First-principles data

Calculations on cubic intermetallic BaCaAuBi (F-43m) with r²SCAN and r²SCAN+rVV10 yield a high-frequency dielectric constant ε∞ of 22.3, an ionic dielectric constant ε_ion of 14.0, a n of 4.72, an optical birefringence of 0.000, a sub-bandgap reflectance of 0.423 and a high-frequency polarizability α∞ of 26.2 Å³ per formula unit.
Calculations on tetragonal KBa4Bi3O (potassium barium bismuth oxide) (I4/mcm) with r²SCAN and r²SCAN+rVV10 yield a high-frequency dielectric constant ε∞ of 7.79, an ionic dielectric constant ε_ion of 7.49, a n of 2.79, an optical birefringence of 0.038, a sub-bandgap reflectance of 0.223 and a high-frequency polarizability α∞ of 55.8 Å³ per formula unit.
With DFT-r2SCAN, we obtain for hexagonal CuGeLa3S7 (P63) a high-frequency dielectric constant ε∞ of 6.71, an ionic dielectric constant ε_ion of 8.45, a n of 2.59, an optical birefringence of 0.049, a sub-bandgap reflectance of 0.196 and a high-frequency polarizability α∞ of 43.1 Å³ per formula unit.
With DFT-HSE06, we obtain for MgCdSe2 (Cm) a high-frequency dielectric constant ε∞ of 5.02, a n of 2.24, an optical birefringence of 0.012, a sub-bandgap reflectance of 0.147 and a high-frequency polarizability α∞ of 14.9 Å³ per formula unit.
Calculations on monoclinic O7PdS2 (P21/c) with r²SCAN and HSE06 yield a high-frequency dielectric constant ε∞ of 2.91, an ionic dielectric constant ε_ion of 3.01, a n of 1.71, an optical birefringence of 0.018, a sub-bandgap reflectance of 0.068 and a high-frequency polarizability α∞ of 12.3 Å³ per formula unit.
With DFT-r2SCAN, we obtain for orthorhombic Mg3S2Se (Immm) a high-frequency dielectric constant ε∞ of 5.18, an ionic dielectric constant ε_ion of 11.0, a n of 2.28, an optical birefringence of 0.003, a sub-bandgap reflectance of 0.152 and a high-frequency polarizability α∞ of 15.5 Å³ per formula unit.
With DFT-r2SCAN, we obtain for HfFeIrAl (F-43m) a high-frequency dielectric constant ε∞ of 28.8, an ionic dielectric constant ε_ion of 12.5, a n of 5.37, an optical birefringence of 0.000, a sub-bandgap reflectance of 0.470 and a high-frequency polarizability α∞ of 12.5 Å³ per formula unit.
Calculations on double perovskite Ba2EuNbO6 (Fm-3m) with r²SCAN and HSE06 (remark: has imaginary modes) yield a high-frequency dielectric constant ε∞ of 4.29, a n of 2.07, an optical birefringence of 0.000, a sub-bandgap reflectance of 0.122, a high-frequency polarizability α∞ of 19.4 Å³ per formula unit and a highest polar LO phonon frequency of 717 1/cm.